Calculated properties

crystal & symmetry & theory & remark & heat of formation [eV per atom] & experimental value \\
\hline
Ga$_2$SbAs & P$\bar{4}$m2, #115 & PET-OMat-S (machine-learned potential) & - & -0.21 & - \\
Zn$_2$SSe & R3m, #160 & PET-OMat-S (machine-learned potential) & - & -0.75 & - \\
SnTiO & P3m1, #156 & r2SCAN & doubtful: it includes the strain energy of another functional's geometry & -1.59 & - \\
GaInSe$_3$ & Cm, #8 & LAK & doubtful: it includes the strain energy of another functional's geometry & -0.55 & - \\
As$_2$SeTe$_2$ & R3m, #160 & PBE+D4 & - & -0.04 & - \\
GeBi3SbSe7 & P3m1 & LDA & doubtful: it includes the strain energy of another functional's geometry & -0.30 & - \\
Hg$_4$Se$_3$Te & P3m1, #156 & r2SCAN & doubtful & -0.21 & - \\
BaHfIr$_6$Si$_4$ & P6/mmm, No. 191 & PBEsol & - & -0.62 & - \\
Ca$_5$OS$_4$ & I4/mmm, #139 & PBEsol & - & -2.27 & - \\
MgNaHCl$_2$ & P2/m, #10 & PW91 & doubtful: it includes the strain energy of another functional's geometry & -1.32 & - \\
SnSiGe$_2$ & P2, #3 & PET-OMat-S (machine-learned potential) & - & 0.30 & - \\
B$_6$P & R$\bar{3}$m, #166 & PBEsol & - & -0.29 & formation enthalpy = -129.7 kJ/mol, or -0.19204 eV/atom (298 K, from white phosphorus; uncertainty up to 25 kcal/mol; assumed Debye temperature used, vapour equilibrium) \\
Hf$_4$C$_3$N & Pm$\bar{3}$m, #221 & PET-OMAD-S (machine-learned potential) & - & -1.31 & - \\
GaInAs$_2$ & Amm2, #38 & PET-MAD-S 1.6+D3(BJ) (machine-learned potential) & - & -0.39 & - \\
Al$_4$P$_3$ & R$\bar{3}$m, #166 & optB88-vdW & doubtful: it includes the strain energy of another functional's geometry & -0.36 & - \\
SnNbSe$_4$ & P$\bar{3}$m1, #164 & LDA & doubtful: it includes the strain energy of another functional's geometry & -0.55 & - \\